compound & case & theory & remark & result \\
\hline
amorphous SiO2 of ordinary density, built by bond switching & one CO molecule, at one cell's lowest site, centred 3 Å from the nearest atom of the undisturbed glass, closest contact C to O 2.97 Å & PBE0-D3(BJ) on r2SCAN+rVV10 geometries & not checked against measurements; the glass is a bond-switching model & solution energy E$_{sol}$ (gas-phase reference, negative = bound) -0.32 eV \\
β-silicon nitride & titanium replacing silicon & r2SCAN with HSE06 band edges & less sure for a partly filled d or f shell; the carriers may be the host's own; a charge may not be stable; the host's gap may be too narrow; this method missed its lab check & transition level ε(1−/2−) measured from the VBM 5.44 eV; transition level ε(1−/2−) measured down from the CBM 0.33 eV \\
titanium adatom layer on the aluminum-terminated Al$_3$Ti(110) surface & 1.4 nm² surface supercell & rev-vdW-DF2 & not checked against measurements & mean formation energy per adsorbate under Ti-rich conditions (μ_Ti of the bulk solid) at 0.7 nm⁻² 0.80 eV \\
chlorine substituting for oxygen in amorphous InGaZnO$_4$ generated with a cooling rate of 3 K/ps & E$_F$ at CBM, vs. ½Cl$_2$ and ½O$_2$, original O-site coordination: 1 Zn (1.98 Å) + 3 In (2.15, 2.17, 2.19 Å) & DD-PBE0 & a learned potential made the glass; not checked against measurements; one site in one model; includes a lasting rearrangement of the glass & formation energy in charge state -1 3.61 eV \\
MoF$_6$ on fluorinated m-HfO$_2$(001) (7.6 bridging F/nm²) & molecular adsorption, coverage 0.95 nm⁻² & HSE06-D3//r2SCAN+rVV10 & not checked against measurements; partly dissociated, with a bond stretched by over 18%; one of several forms of this termination; the surface is metastable, as it has a lower form; at best metastable, as a reacted form is lower in r2SCAN+rVV10 & adsorption energy (negative if bound) -1.36 eV \\
gas-phase dissociative ionization e⁻ + GeH2Me → GeH2 + CH3⁺ + 2 e⁻ & - & ωB97M-V//ωB97X-D3(BJ) & not checked against measurements & thermodynamic threshold (T = 0 K) 11.83 eV \\
a-In-Zn-O (cation ratio In:Zn = 1:1) & Zn atom (bonded to 4 O; 3.44 Å from the defect) at interstitial H (charge -1; as a hydroxyl; nearest metals Zn at 2.2 Å, Zn at 2.4 Å, In at 2.6 Å, In at 2.6 Å and In at 2.7 Å) & DFT (r2SCAN) & not checked against measurements; a learned potential made the glass; metals trap two of the electrons, and in HSE06 such forms are almost never as stable as charge +1; includes a lasting rearrangement of the glass; without the cell's charged background, about 0.2 eV higher per unit of positive charge; with the core hole its sign may differ & initial-state contribution to the Zn 1s binding energy shift from the average over Zn atoms in the defect-free film -0.21 eV; Zn 1s binding energy shift in the initial-state approximation, relative to the same atom without the defect 0.00 eV \\
reaction cyclo[C(CH(CH3)2)CHCHC(CH3)(O)CHCH]* → cymene* + O* on Ru(10-15) & cymene: p-cymene & harmonic transition-state theory on optB88-vdW//rev-vdW-DF2 & the same calculation in rev-vdW-DF2 missed its lab check on barriers & log10 of the forward rate coefficient in s⁻¹ at 200 °C 11.3; log10 of the forward rate coefficient in s⁻¹ at 300 °C 11.6; log10 of the forward rate coefficient in s⁻¹ at 400 °C 11.8; log10 of the reverse rate coefficient in s⁻¹ per surface site at 300 °C, for unit coverages of the reacting species -0.9 \\
transition state for the gas-phase ligand-exchange reaction CrO$_2$Cl$_2$ + AlH$_3$ → CrH(O)$_2$Cl + AlH$_2$Cl & singlet PES & ωB97X-D3(BJ) & - & magnitude of the imaginary vibrational frequency 113 cm^-1; sum of Hirshfeld charges on the atoms of the first reactant 0.18 e \\
TiN (100), bare & reaction [C6H6N]* + Mo(C6H6)2 → [C6H6N]Mo(C6H6)* + C6H6 at a full inhibitor layer of aniline (bound by aniline → C6H6N* + ½ H2; 4.5 per nm²), less one molecule per cell,, 1.78 nm² surface unit cell & rev-vdW-DF2//r2SCAN+rVV10 & not checked against measurements; a structure isn't fully relaxed; other bonds change too & ΔE, separated reactants → separated products 1.36 eV \\
Mg replacing In, plus added H, near the interface of an amorphous HfO$_2$ layer on amorphous In$_2$O$_3$ & d$_{int}$ = 3.0 Å (in a-In$_2$O$_3$, from interface #1) & HISS & one site in one model; includes a wider rearrangement of the stack; not checked against measurements & E$_b$(H) at constant q = +1 (vs. free H atom, E$_b$ > 0 means bound) 4.53 eV \\
bare Mo(110) & surface Mo atom (bonded to 10 Mo, and to C and O of the adsorbate; 0.1 Å above the adsorbate-free surface's top heavy atom; one of 6 alike) beside the adsorbed product of the step W(CO)6 → W(CO)5* + CO*, coverage 0.89 per nm² & r2SCAN+rVV10 & the product may have lower forms & smallest bond length d(Mo–Mo) 2.61 Å; longest Mo–Mo bond 3.21 Å; distance from surface Mo to the bonded C atom of the adsorbate 2.18 Å; distance from surface Mo to the bonded O atom of the adsorbate 2.36 Å \\
aqueous reaction Si(OH)$_3$-NH$_2$ + HF + HCl (Si–N cleavage, silicon nitride cluster model) & extra explicit H2O: 3, etchant: 1 mol/L, preassociated, mechanism: associative & r2SCAN-D4/SMD//B3LYP-D4 & this method missed its lab check; the change with temperature is unreliable; ωB97M-V's Si-N barriers are far below those from measured etch rates & log10(k$_{Eyring}$/s⁻¹) per bond at 80 °C with 1 mol/L pre-associated etchant 10.3 \\
gaseous ScCp3 & name: tris(cyclopentadienyl)scandium & binary-encounter-Bethe (BEB) theory on Hartree-Fock orbitals with an ωB97M-V threshold & not checked against measurements; Hartree-Fock's electronic state may differ from DFT's & maximum of the total ionization cross section σ$_{ion}$(E) for electron collisions 36.1 Å²; electron energy E$_{max}$ at peak ionization cross section 72 eV \\
bare Cu(100) substrate & ordered monolayer of the phosphonic acid C4H11O3P (R-PO(OH)2 → RPO3H* + ½ H2, R = butyl) & BEEF-vdW on rev-vdW-DF2 geometries & this kind of calculation missed its lab check; at one density or more, a proton has passed between the heads, so the equation gives their average form & packing density with the lowest energy per molecule among 3.94, 4.51 and 5.26 4.51 molecules/nm² \\
reaction RhO(MeCp)* → Rh(MeCp)* + O* on Rh(211) & - & harmonic transition-state theory on RPBE//rev-vdW-DF2 & - & log10 of the forward rate coefficient in s⁻¹ at 200 °C 11.7; log10 of the forward rate coefficient in s⁻¹ at 300 °C 11.9; log10 of the forward rate coefficient in s⁻¹ at 400 °C 12.0; log10 of the reverse rate coefficient in s⁻¹ per surface site at 300 °C, for unit coverages of the reacting species 6.5 \\
gas-phase reaction WOCl$_4$ + N$_2$H$_4$ → WO(NH$_2$NH)Cl$_3$ + HCl & - & transition-state theory with Eckart tunneling on CCSD(T)//ωB97X-D3(BJ) & the same calculation in ωB97M-V missed its lab check on rates; overstated, as the saddle lies below the reactants; its basis overbinds saddles with such heavy atoms, so the barrier is probably too low & log₁₀ of the second-order rate constant (cm³ molecule⁻¹ s⁻¹) in the infinite-pressure limit at 100 °C -12.2; log₁₀ of the second-order rate constant (cm³ molecule⁻¹ s⁻¹) in the infinite-pressure limit at 200 °C -12.8; log₁₀ of the second-order rate constant (cm³ molecule⁻¹ s⁻¹) in the infinite-pressure limit at 300 °C -13.1; log₁₀ of the second-order rate constant (cm³ molecule⁻¹ s⁻¹) in the infinite-pressure limit at 400 °C -13.2 \\
CH$_3$N(CH$_2$)CH$_2$* → CH$_3$N(CH)CH$_2$* + H* on the Al-terminated RuAl(100) surface & - & rev-vdW-DF2 & - & C-H separation at the saddle point for the dissociating bond 1.67 Å; magnitude of the TS imaginary frequency with the slab atoms held fixed 616 cm^-1; net Bader charge of the adsorbate at the transition state -1.59 e; ZPVE correction to the forward barrier height -0.16 eV \\
clean tungsten (110) surface & tetrakis(tert-butoxo)hafnium adsorbed on a full inhibitor layer of butanethiol (bound by BuSH → C4H9* + S* + ½ H2; 2.7 per nm²), 1.48 nm² surface unit cell & transition-state theory on optB88-vdW//r2SCAN+rVV10 & not checked against measurements; the inhibitors move aside, over an unknown barrier; with estimated vibrations & Arrhenius activation energy for molecular desorption (250 °C) 1.18 eV; common logarithm of k$_{des}$ in s⁻¹ for the molecularly adsorbed species leaving intact at 150 °C 6.7; common logarithm of k$_{des}$ in s⁻¹ for the molecularly adsorbed species leaving intact at 250 °C 9.5; common logarithm of k$_{des}$ in s⁻¹ for the molecularly adsorbed species leaving intact at 350 °C 11.3 \\
F diffusion away from the bulk at the Si-terminated TaSi$_2$(10$\bar{1}$2) surface & F coverage 1.0 nm⁻², lowest-energy subsurface site (depth ≤ 2.15 Å) → lowest-energy adsorption site & r2SCAN+rVV10 on rescaled rev-vdW-DF2 geometries & not checked against measurements; a host atom moved far off its site & overall activation energy (no ZPE) 0.20 eV \\
Gd-substituted AlN in the layered hexagonal phase, kept flat, with Gd at 16.7% cation-site occupancy & lattice-matched in plane to wurtzite (0001), biaxially strained by -2%, one SQS supercell (Al$_{40}$Gd$_8$N$_{48}$) & DFT-PBEsol & not checked against measurements & a-axis lattice constant 3.169 Å; cell parameter c 5.024 Å \\
rocksalt-structured MgO & epitaxial (111) film, +1% in-plane biaxial strain, R$\bar{3}$m symmetry, axes a$_{pc}$ ≤ b$_{pc}$ ≤ c$_{pc}$ & DFT-PBEsol & not checked against measurements & a-axis lattice constant 4.234 Å; unit cell parameter b 4.234 Å; unit-cell edge length c 4.234 Å; formula unit volume V$_{fu}$ 18.97 Å3; largest cell-angle deviation Δθ$_{max}$ from 90° 0.5 ° \\
Al$_3$Sc(111) / TaN(0001) (WC type, Ta-terminated) coincidence interface containing interstitial F & A = 0.87 nm² per solute, coincidence lattice of 1:4 surface meshes, azimuthal rotation 0°, TaN strained by -1.6% and -1.6% & RPBE & not checked against measurements; an idealized interface, with no sites tried inside the TaN & interstitial segregation energy from bulk Al$_3$Sc at the lowest-energy segregation site (negative if exothermic) -0.25 eV \\
imidazole adsorbed on Si(100)-(2×1), with one OH and one H on each dimer, and every OH on the same side of the row & coverage 0.85 per nm², intact & r2SCAN+rVV10 & - & closest H···N hydrogen-bonding contact, surface O-H as donor 1.68 Å; maximum change in C–N bond length upon adsorption -0.011 Å \\
substitutional N at the O site in an amorphous SiO$_2$ stack between Ru(0001) electrodes with 1.1 extra O/nm² & interface 1, 1.2 Å from the electrode's outermost plane, site bonded to 1 Ru and 1 Si, 10.5×10¹³ /cm² & DFT-PBEsol & one site in one model; the defect moves or rebonds away from this site; not checked against measurements & defect formation energy, E$_F$ set by the metal electrode, μ from the total energies of the N$_2$ and O$_2$ molecules 1.83 eV \\
IrCp(CO) adsorbed on Ir(111) & - & rev-vdW-DF2 & - & net Bader charge of the adsorbate 0.16 e; adsorption-induced work function shift Δφ for a surface area of 1.03 nm² per adsorbate -1.28 eV; ω$_{max}$ of the adsorbate (harmonic) 3164 cm^-1 \\
wurtzite GaN with Ca on 33.3% of the cation sites and Nb on 16.7% of the cation sites & stress-free, one quasi-random Ga24Ca16Nb8N48 cell, single domain & r2SCAN+rVV10 & not checked against measurements & e$_{31}$ -0.26 C/m2; e$_{15}$ -0.29 C/m2; effective thin-film piezoelectric coefficient e$_{31}$,f -1.07 C/m2 \\
gaseous SnF4(OH2) & name: aquatetrafluorotin & ωB97M-V without VV10//ωB97X-D3(BJ) & not checked against measurements & isotropic static electronic polarizability 6.23 Å3 \\
the gas-phase dissociative ionization e⁻ + CFClBrI → CFClI + Br⁺ + 2 e⁻ & - & r2SCAN-D4//ωB97X-D3(BJ) & - & thermodynamic threshold (T = 0 K) 14.15 eV \\
amorphous Al$_2$O$_3$ with 7.2 OH groups/nm² & C atom (bonded to O and 2 C; one of 2 alike) of intact adsorbed acetylacetone (enol), adsorption density 0.90 nm⁻² & r2SCAN ΔSCF on r2SCAN+rVV10 geometries & not checked against measurements; one small patch, and a learned potential made the glass; the surface is metastable, as it has a lower form & initial-state part of the C 1s shift (relative to C bonded to O and 2 C in gaseous Hacac, 1.31, 1.38 and 1.49 Å from its heavy neighbours) 1.22 eV \\
a-In-Zn-O (cation ratio In:Zn = 1:3) & nearest metal to an H on metal at an O vacancy holding one H (charge -1; with two electrons trapped on metals) & LAK ΔSCF on r2SCAN geometries & not checked against measurements; a learned potential made the glass; without the cell's charged background, about 0.2 eV higher per unit of positive charge; most sites may ionize in a larger cell; some sites include a lasting rearrangement of the glass; most sites are probably less stable than at charge +1 & average Zn 2p binding energy shift for 8 sites occupied by Zn, with respect to the Zn average in the defect-free film 0.07 eV; lowest shift in Zn 2p core-electron binding energy (ΔCEBE) among 8 zinc sites, measured from the zinc mean in the defect-free film -0.30 eV; highest Zn 2p core-level shift among 8 Zn sites, relative to the mean Zn 2p binding energy of the defect-free film 0.58 eV \\
the aqueous cleavage of the Si-O bond of Si(OH)-O at a corner of the prism Si6O9, on the edge between its two triangles, whose other corners bear H (a cluster model of SiO2) by OH⁻ & 3 further explicit waters, etchant at 1 mol/L, associative path & LC-ωPBE-D3(BJ)/SMD//B3LYP-D4 & this method missed its lab check & Gibbs energy change ΔG for forming the prereaction complex from the separated reactants at 25 °C -25.2 kJ mol⁻¹; ΔG at 25 °C from the separated reactants to the first transition state (Si–O bond formation with hydrogen transfer) 44.0 kJ mol⁻¹; Gibbs free energy of the intermediate (adduct) relative to the separated reactants at 25 °C -6.3 kJ mol⁻¹; ΔG of TS2 vs. separated reactants (Si–O cleavage, 25 °C) 30.7 kJ mol⁻¹; Gibbs energy ΔG of the post-reactive complex relative to the reactants at infinite separation (25 °C) -27.0 kJ mol⁻¹ \\